Calculated properties

[GW (G₀W₀@PBEsol)] Sc2AlIn3N6 in C2/m, no. 12: theoretical band gap = 2.70 eV
[PBEsol] ordered Sn0.75Ge0.25O2 in C2/m, no. 12, under biaxial strain of +3% in the (001) plane, other dimensions fixed: direction-averaged in-plane stress σip (positive for tension) = 12.32 GPa
[PBE] W3GeSi5 in Imm2, no. 44, (001) in-plane biaxial strain of -1.6%: maximum first-shell bond length around germanium = 2.680 angstrom, relative change in the (001) interplanar spacing = 0.647 %
[PBEsol] CdSiN2 in P-6m2, no. 187, using the ZnSiN2 cell parameters: DOS near EF (about ±0.2 eV) = 0.416 states/eV per atom, average vF = 4.204 10⁵ m/s
[PBE+U] TiVO4 in Cmmm, no. 65, under biaxial strain of -2.4% in the (100) plane, other dimensions fixed: DOS near EF (about ±0.2 eV) = 0.358 states/eV per atom, degree of spin polarisation around EF = 100 %, highest spin moment of any atom = 1.039 Bohr magnetons
[SevenNet-l3i5 (machine-learned potential)] NaScTi2O6 in I-42m, no. 121 (remark: without LO-TO splitting): ω_max(Γ) = 805 cm-1
[PBE] LaCu2InO4 in C2/m, +2% biaxial strain in the (001) plane, other dimensions held: lowest optical-branch frequency at the BZ center (negative for an imaginary mode) = 71.75 cm-1
[PBE] layered LiCoO2 in R-3m: theoretical direct gap Eg,dir = 1.163 eV